{"compound": "a-InGaZnO₄ (cooling rate 270 K/ps)", "system": "Ga atom (bonded to 4 O; 3.24 Å from the defect) at interstitial H (charge -1; as H on metal; nearest metals Ga at 1.7 Å, Zn at 1.8 Å, Zn at 2.6 Å, In at 3.0 Å and Ga at 3.1 Å)", "method": "HSE06 on r²SCAN geometries", "remark": "such values missed their lab check; a learned potential made the glass; usually not the lowest form at this charge", "nuclear quadrupole coupling constant C_Q of ⁷¹Ga [MHz]": 26.3}